Bi4Sb2Te9, sheet
functional: r2SCAN+D3(BJ)
remark: doubtful
ionization energy: 5.3 eV

SbAsN2, free-standing 2D crystal, strained +0.75% along both in-plane axes
functional: LAK
ionization energy: 5.1 eV

LuTaS2Se2, sheet, +1% biaxial strain in its plane
functional: RPBE
remark: doubtful
ionization energy: 5.7 eV

tungsten sulfoselenide (WSeS), free-standing 2D crystal
functional: LDA
remark: doubtful
ionization energy: 5.3 eV